crystal & space group & functional & result \\
\hline
O$_{7}$Pu$_{2}$Rb$_{2}$Sr & I4/mmm, tetragonal & r2SCAN & splitting between the top valence band and the next same-spin band 0.00 eV \\
MgSn4 & P21/c & r2SCAN & volume-normalised absorption cross-section of a small spherical particle in water over 400–700 nm 12 μm²/μm³; volume-normalised absorption cross-section of a small spherical particle in water over 700–1350 nm 3.0 μm²/μm³ \\
LaAuZnIn & F-43m & r2SCAN & nearest-neighbour bond length d(Au–In) 3.09 Å; nearest-neighbour bond length d(La–Au) 3.09 Å; nearest-neighbour bond length d(La–Zn) 3.09 Å \\
Au$_{2}$Zn$_{4}$Zr$_{3}$ & C2/m, monoclinic & r2SCAN & second-order elastic constant C$_{46}$ -19.6 GPa \\